r²SCAN ΔSCF on r²SCAN+rVV10 geometries run on non-crystalline Al₂O₃ carrying 7.2 fluorine atoms per nm² of surface, N atom (bonded to 3 H, and to Al of the surface) of intact adsorbed NH3, coverage 0.90 per nm² (remark: its lab check passed, but had no case like this; one small patch, and a learned potential made the glass; the surface is metastable, as it has a lower form; a bond of the surface opens) finished: N 1s binding energy (referenced to the vacuum level of the adsorbate-free surface, calibrated to one measured line) = 407.85 eV
LAK with a full core hole on r²SCAN geometries run on a-In-Zn-O (cation ratio In:Zn = 1:3), O atom (neighbours Zn at 1.84 Å (which has 3 O), Zn at 2.01 Å (4 O), Zn at 2.08 Å (4 O), Zn at 2.35 Å (5 O); 3.54 Å from the defect) at an O vacancy (charge +2; the missing O was bonded to 1 In and 3 Zn; nearest metals In at 2.1 Å, Zn at 2.3 Å, Zn at 2.7 Å, Zn at 3.1 Å and Zn at 3.2 Å) (remark: such values missed their lab check; a learned potential made the glass) finished: O K-edge onset energy relative to that of the same atom in the defect-free cell = -0.48 eV, centre-of-gravity shift of the O K-edge absorption spectrum with respect to the same atom in the defect-free cell = -0.32 eV
scalar-relativistic r²SCAN run on isolated system of one neutral potassium atom and one neutral rhenium atom, lowest electronic state found, head-on collision, by centre-of-mass energy (remark: not checked against measurements) finished: minimum internuclear distance at a collision energy of 300 eV = 0.843 Å, minimum internuclear distance at a collision energy of 1000 eV = 0.609 Å, minimum internuclear distance at a collision energy of 3000 eV = 0.4318 Å
RPBE run on LiNbO3 (space group R3c), LiNbO3-type structure, in shear on (0001) along [2-1-10], other stresses relaxed (remark: the same calculation in r2SCAN missed its lab check) finished: theoretical shear strength at the first true-stress peak = 2.68 GPa
HSE run on 4H-carborundum, Be_Si, on the hexagonal site of Si, net spin 2 μB at charge 0 and 1 μB at charge -1 (remark: the spin is unsure) finished: ΔQ (0/-1) = 0.95 amu^½ Å, largest atom displacement on changing charge state, 0/-1 = 0.21 Å
r²SCAN run on a-InGaZnO₄ (cooling rate 3 K/ps), In atom (bonded to 6 O at 2.11 to 2.57 Å), defect-free, quenched sample 8 (remark: such values missed their lab check, which had only other elements; a learned potential made the glass) finished: ¹¹⁵In quadrupolar coupling constant C_Q = 202 MHz, quadrupole asymmetry parameter η = 0.44
GGA-PBEsol run on clean m-HfO₂(-111) surface with an adsorbed Ni_6 cluster, lowest form found, unreacted with the surface (remark: the same calculation in r2SCAN+rVV10 missed its lab check; rests on an intact structure that is metastable against reacting with the surface) finished: binding energy per atom relative to isolated adatoms (positive = bound) = 1.53 eV, energy to remove one atom from the cluster as an isolated adatom = 1.61 eV
ωB97X-D3(BJ) run on the reactant complex of the gas-phase reaction Mo(CO)5 + Si(NH2)4 → MoH(NHSi(NH2)3)(CO)5, singlet; second reactant: a molecular model of an amino group; surface modeled: silicon nitride finished: scissile H–N bond distance = 1.01 Å, H–N Mayer BO (bond cleaved in the reaction) = 0.92, molybdenum–hydrogen distance for the bond that the reaction forms = 2.81 Å, Mo-H MBO (bond formed on reaction) = 0.03, molybdenum–nitrogen distance for the bond that the reaction forms = 2.35 Å, Mo-N MBO (bond formed on reaction) = 0.36
r²SCAN+rVV10 run on rutile TiO2 with 2 Ga for Ti and 1 O vacancy in 8 formula units, lowest arrangement found, (101) film clamped to the lattice of RuO2, space group P1 (remark: not checked against measurements; for one orientation of the dopants) finished: average bond length d_av of Ga = 1.914 Å, minimum first-shell bond length R_min of Ga = 1.869 Å, effective coordination number of Ga = 5, maximum gallium offset with respect to its site in the ideal structure = 0.35 Å, average bond length d_av of Ti = 1.934 Å, minimum first-shell bond length R_min of Ti = 1.747 Å
harmonic transition-state theory on r²SCAN+rVV10//rev-vdW-DF2 run on AlH(CH₃)₂Cl* → Al(CH₃)₂Cl* + H* on Al/Ir-terminated IrAl(110) (remark: the same calculation in rev-vdW-DF2 missed its lab check on barriers) finished: log10 of the reverse rate coefficient in s⁻¹ per surface site at 300 °C, for unit coverages of the reacting species = 11.3
r²SCAN-D4//ωB97X-D3(BJ) run on gas-phase reaction Al(CH3CH(CH3)O)(CH3)2 + Si(NH2)4 → Al(CH3)2(NH2) + Si(NH2)3(OCH(CH3)2), second reactant: a molecular model of an amino group; surface modeled: silicon nitride (remark: not checked against measurements) finished: ΔH_TS (298 K, singlet, step 2 of 2, vs. separated reactants) = -75.4 kJ mol⁻¹
r²SCAN run on low quartz (silicon(IV) oxide), C_O-Hᵢ, in its lowest form at each charge (remark: not checked against measurements) finished: relaxation volume ΔV_rel of the -1 charge state, Fermi energy at the valence band edge = 13.7 Å³, ΔV_rel (q = -1, E_F = E_C) = -1.2 Å³, formation energy shift per percent of tensile biaxial (001) strain, q = -1, at E_F = E_V = -72 meV/%, strain derivative of the defect formation energy for uniaxial stress along [100] (tensile strain positive), charge state -1, E_F at the VBM, minimum over defect orientations = -48 meV/%, formation energy change per unit tensile strain under [100] uniaxial stress, highest value over orientations, q = -1, E_F at the valence band maximum = -21 meV/%
rev-vdW-DF2 run on CO on the 0.5 ML threefold-O (2×1) precovered W(110) surface, coverage 0.88 per nm², intact (remark: not checked against measurements) finished: energy of adsorption, negative when adsorption is favorable = -1.37 eV
ωB97M-V/SMD//B3LYP-D4 run on Ge–O bond cleavage in GeH₂(GeH₃)–OH (germanium cluster model) by H₃PO₄ in aqueous solution, 3 further explicit waters, etchant at 1 mol/L, associative path (remark: this method missed its lab check; no saddle was found, so a constrained structure stands in for it) finished: relative electronic energy of TS2 (Ge-O scission, separated reactants as zero) = -36.6 kJ mol⁻¹
r²SCAN+rVV10 run on Co substituting for S in free-standing monolayer 2H-WS₂ (remark: a lower bound, as the guest's own compounds aren't counted; not checked against measurements) finished: formation energy of the neutral defect (W-rich, Co from hcp Co) = 3.03 eV, formation energy of the neutral defect (S-rich, Co from hcp Co) = 4.30 eV
PBEsol ΔSCF on r²SCAN+rVV10 geometries run on TiN(100) (clean surface), Xe atom (bonded to Ti of the surface) of reacted XeF2 (split into Xe (on Ti) and 2 × F (on Ti)), coverage 0.86 per nm² (remark: its lab check passed, but had no case like this; other products may be lower; the hole is probably overscreened in this small cell) finished: Xe 3d5/2 binding energy (referenced to the Fermi level, calibrated to one measured line) = 671.19 eV
transition-state theory on RPBE run on a single Mo adatom on Co(0001) with Mo in a quarter of its top layer (remark: not checked against measurements; the added element's arrangement is assumed) finished: adatom hop rate per path along the easy diffusion direction at 25 °C = 43000 s⁻¹, adatom hop rate per path along the easy diffusion direction at 100 °C = 1.7e+06 s⁻¹, adatom hop rate per path along the easy diffusion direction at 250 °C = 1.1e+08 s⁻¹, adatom hop rate per path along the easy diffusion direction at 400 °C = 1.1e+09 s⁻¹
PBE0-D3(BJ)/SMD//B3LYP-D4 with 12 explicit outer waters run on complexation reaction [Pb(H₂O)₆]²⁺ + F⁻ → [PbF(H₂O)₃]⁺ + 3 H₂O in water (remark: the same calculation in ωB97M-V/SMD missed its lab check; the method's mean absolute error on like measurements is 2.2 log units) finished: log₁₀ K_bind (25 °C) = 1.9
PBEsol ΔSCF on r²SCAN+rVV10 geometries run on bare cubic TaN(100), distorted, surface Ta atom (bonded to 5 N, and to S of the adsorbate; 0.6 Å below the adsorbate-free surface's top heavy atom; one of 2 alike) beside reacted H2S (split into SH (on Ta) and H (on Ta)), coverage 0.65 per nm² (remark: its lab check passed, but had no case like this; the thin slab distorts; the surface is metastable, as it has a lower form; the slab is probably too thin, so it may be 0.4 eV off; its calibration, in a metal, may not carry over; other products may be lower) finished: Ta 4f7/2 binding energy (referenced to the Fermi level, calibrated to one measured line) = 23.59 eV
r²SCAN-D4//rev-vdW-DF2 run on sublimation 1/2 Al2(OSiMe3)2Cl4(s) → AlC3Cl2H9OSi(g), molecular crystal, space group P21/c, 2 formula units per primitive cell (remark: the same calculation in rev-vdW-DF2 missed its lab check on differences between like compounds) finished: static energy of sublimation ΔE_sub, phonons and molecular vibrations excluded = 198.7 kJ mol⁻¹, ΔH_subl at T = 298 K = 192.5 kJ mol⁻¹
r²SCAN+rVV10 run on Sc₂O₃ in non-crystalline form, reaction Sc-O + H2O → Sc-OH + H-O of one molecule with one Sc-O bond, at one 2.14 Å bond picked as typical, with the attacked Sc bonded to 6 O, and the leaving O to 4 Sc at angles of 97°, 98° and 118° to the bond, with the molecule beside it, before it reacts (remark: a learned potential made the glass; other bonds change too) finished: Sc–O distance (attacked atom to leaving atom) = 2.20 Å, Sc–O_mol distance at the attacked Sc = 2.30 Å, separation of the migrating hydrogen from the molecule-derived oxygen = 1.01 Å, distance d(O–H) between the leaving and transferred atoms = 1.49 Å
r²SCAN+rVV10 run on hydrogenated amorphous carbon with 36 atomic percent hydrogen (simulated as C₉₆H₅₄), one N2 molecule, at one cell's bottleneck, in a ring of 21 C atoms, centred 1.34 Å from the nearest atom of the undisturbed glass, closest contact N to H 2.03 Å (remark: the glass is a bond-switching model; for the intact gas, which may also react with the glass) finished: length of the activated jump = 5.6 Å, maximum displacement of any glass atom between the initial and final states of the hop = 0.5 Å, energy barrier for that single jump from its higher-energy side at coarser settings = 1.07 eV, migration energy E_m for that individual jump from its deeper side, computed with coarser settings = 1.75 eV
ωB97M-V//r²SCAN+rVV10 run on MgCl₂(10-14) slab, reaction Mg* + en(g) → Mg(en)* (en = ethylenediamine) at a top Mg atom (originally bonded to 5 Cl), 1.56 nm² cell (remark: not checked against measurements) finished: reaction energy of the ligand uptake step = -1.99 eV
r²SCAN ΔSCF on r²SCAN+rVV10 geometries run on hydroxylated anatase TiO₂(001) surface (4.7 terminal OH/nm²), surface Ti atom (bonded to 5 O, and to O of the adsorbate; 1.6 Å below the adsorbate-free surface's top heavy atom) beside intact adsorbed iPrOH, coverage 0.78 per nm² (remark: the real surface's full reconstruction is left out; its calibration, in a metal, may not carry over; less sure for a transition metal in a compound) finished: Ti 2p3/2 binding energy (referenced to the vacuum level of the adsorbate-free surface, calibrated to one measured line) = 463.51 eV
PBE0-D3(BJ)//ωB97X-D3(BJ) run on gaseous SiF3(OSiMe3), name: trifluoro(trimethylsiloxy)silane (remark: not checked against measurements) finished: IE_v = 10.58 eV, adiabatic ionisation potential (AIP) = 9.62 eV
r²SCAN run on diamond cubic elemental silicon, S_Si-Sn_Si, net spin 1 μB at charge +1 and 0 μB at charge 0 (remark: this method missed its lab check) finished: (+1/0) defect level above the top of the valence band = 0.63 eV, donor ionization energy (+1/0) = 0.14 eV
RPBE run on Al₃Sc (L12, Cu3Au structure type), Σ5 (310)[001] symmetric tilt GB, Cl on Al site, one solute atom per 1.06 nm² (remark: not checked against measurements) finished: ΔW_sep per solute atom (Rice-Wang), solute at the most stable site of either fracture surface, negative for embrittlement = -2.61 eV
r²SCAN-D4//ωB97X-D3(BJ) run on the gas-phase dissociative electron attachment e⁻ + Mo(NtBu)2Br → Mo(NtBu)Br + NtBu⁻ (remark: not checked against measurements) finished: thermochemical threshold at 0 K = 4.14 eV
CCSD(T)//ωB97X-D3(BJ) run on the gas-phase oxidative addition RhCp(CO) + CH4 → RhH(CH3)Cp(CO) (remark: the same calculation in ωB97M-V missed its lab check on transition metals' reaction enthalpies) finished: ΔH_rxn at 298 K = -81.0 kJ mol⁻¹
r²SCAN run on beryllium- and hafnium-codoped wurtzite AlN, with 4.17% and 4.17% of cation sites occupied, respectively, stress-free, one quasi-random Al44Be2Hf2N48 cell, uniform polarization reversal through the layered hexagonal structure (remark: the same calculation in r2SCAN+rVV10 missed its lab check; real films switch at far lower fields) finished: intrinsic coercive field for forward switching, from the steepest slope of the energy path = 27.6 MV/cm, ideal coercive field from the steepest point of the switching energy profile, backward = 28.0 MV/cm
r²SCAN+rVV10 run on amorphous SiN:H network in which H makes up 20% of the atoms (Si₄₄N₆₂H₂₆ cell), reaction Si-H + H2 → Si-H + H2 of one molecule with one Si-H bond, at one 1.48 Å bond picked as typical, with the attacked Si bonded to 1 H and 3 N, and the leaving H to 1 Si, in the product (remark: the glass is a bond-switching model) finished: Si–H distance (attacked atom to the molecule's attacking atom) = 1.48 Å
B2GP-PLYP-D3(BJ)//ωB97X-D3(BJ) run on Cl⁻ formation from gaseous HfCl(OH)₂ by electron-induced ion-pair dissociation, leaving Hf(OH)₂⁺ (remark: not checked against measurements) finished: thermochemical threshold at 0 K = 8.16 eV